Na₂SO₄·H₂O [Pmn2₁]; DFT-PBEsol; highest longitudinal piezoelectric stress constant 0.36 C/m²; maximum longitudinal piezoelectric strain coefficient 9.4 pC/N; highest longitudinal piezoelectric g constant 169.7 mV m/N; max. piezoelectric shear coefficient d_shear 11.3 pC/N; piezoelectric d coefficient for hydrostatic loading 1.7 pC/N; maximum thickness-extensional electromechanical coupling k_t² 4.2 %
BaBrO₂(ClO₂) [Cm], spin-unpolarized; DFT-r2SCAN; atomic volume 17.9 Å³ per atom
CsRhPt₃P₂ [P4/nmm]; DFT-r2SCAN; calculated density 10.24 g/cm3; signed distance to the hull of all other phases (positive above) 35 meV per atom; atomization energy per atom 4.88 eV per atom; DOS at the Fermi level 0.27 per eV per atom
TiMn₂B₄ [Immm]; DFT-r2SCAN; calculated density 5.61 g/cm3; signed distance to the hull of all other phases (positive above) 31 meV per atom; atomization energy per atom 5.84 eV per atom; DOS at the Fermi level 0.27 per eV per atom
NaBaRh₄As₄ [Cmmm]; r2SCAN+rVV10, for the best-conducting or the mean polarisation; lowest plasmon energy for the most conductive or the average polarisation 13.92 eV
CdBr2 [P63mc]; r2SCAN+rVV10; calculated Kane energy parameter of the lowest vertical band-to-band transition 0.00 eV
La₄O₄Se₃ [Amm2]; DFT-r2SCAN; high-frequency dielectric constant ε∞ 7.14; lowest zone-center optical phonon frequency 42 cm^-1; ω_max(Γ) with LO–TO splitting 508 cm^-1
Ca3MgGe5O14 [P321]; a learned potential, harmonic, on a structure that the potential relaxed and DFT didn't; minimum optical mode frequency at Γ from a machine-learning force field (MLFF, imaginary modes negative) 74 cm^-1; highest Γ-point phonon frequency without LO-TO splitting (machine-learning potential) 871 cm^-1; minimum phonon frequency over cell-doubling q-points with a machine-learned interatomic potential (negative values denote imaginary frequencies) 56 cm^-1; most negative phonon frequency (MLIP, 0 if no imaginary modes) 0 cm^-1; highest phonon frequency from a machine-learned interatomic potential 921 cm^-1; first moment of the normalised phonon DOS from a machine-learned potential 400 cm^-1
InCrBr₃ [C2/c]; DFT-HSE06; calculated smallest direct gap 2.81 eV
LiSeH [Cc]; r2SCAN+rVV10; atomic volume 17.8 Å³ per atom
beta-indium(III) sulfide; r2SCAN+rVV10; dn_avg/dP -1.01 10⁻³ per GPa; highest photoelastic stress coefficient 26.69 per TPa; highest AO figure of merit for longitudinal acoustic waves 2.54 10⁻¹⁵ s³/kg; maximum Brillouin figure of merit n⁷p²/(ρv) 13.0 10⁻⁹ m² s/kg
LuYCo4 [F-43m]; DFT-PBEsol; PBEsol orientation-averaged coefficient of linear thermal expansion α at 300 K in the full quasiharmonic approximation 12.1 ppm/°C; PBEsol thermal expansion mode cancellation ratio −α_neg/α_pos at 300 K 0.0 %
CaMn2Bi2 [P-3m1]; r2SCAN+rVV10; effective hole mass mh* along the direction of largest mass 1.13 m₀; separation ΔE between the top valence band and the next lower band at the hole band edge 0.00 eV; smallest splitting between the lowest and next conduction bands near the conduction band minimum 0.54 eV; minimum splitting between the top two valence bands near the VBM 0.00 eV
hafnium diselenide [R3̄m]; r2SCAN+D4; calculated density 6.59 g/cm3; signed distance to the hull of all other phases (positive above) 21 meV per atom; vs lab value: HfSe2 (P-3m1): density 7.46 g/cm³
RbIn(OH)₄ [C2]; DFT-PBEsol; atomic volume 11.1 Å³ per atom
Bi₂CdSnO₆ [R3]; DFT-HSE06; atomic volume 14.8 Å³ per atom
InGe₂Cl₆F [P6̄m2]; the Bethe-Salpeter equation (on r2SCAN's bands); S1 exciton binding energy (BSE) 0.588 eV; energy offset ΔE of the lowest optically bright exciton from the lowest singlet state 162 meV; first bright exciton's total oscillator strength 0.27 per nm³; oscillator strength of the first bright exciton along its strongest polarization direction 0.4 per nm³; ΔEST 260.1 meV
Ca₂Tl₅Bi [I4/mmm]; DFT-r2SCAN; solar absorptance of a flat surface 21 %; localized surface plasmon resonance quality factor −ε1/ε2 at 532 nm 1.49; optical reflectance for 532 nm light 76 %; visible light transmittance of a film 10 nm thick 30 %; polarization-dependent reflectance difference (532 nm) 2 points; middle principal plasma frequency normalised by the highest 1
AuGa8 [R-3m]; r2SCAN, from the optical spectrum; intraband plasma frequency 9.20 eV
Ruddlesden-Popper Sr₂HfO₄; DFT-HSE06; atomic volume 15.2 Å³ per atom
Y₉Ir₇ [R3̄]; DFT-r2SCAN; rms electron velocity at the Fermi level 3.87 10⁵ m/s
TlAsTe₂ [Cc]; DFT-r2SCAN; magnetization M 0.00 μB per atom
Na2Tl2P2S6 [C2/m]; r2SCAN+rVV10; calculated band gap 2.06 eV
SnGeO3 [C2/m]; DFT-HSE06; calculated band gap 3.38 eV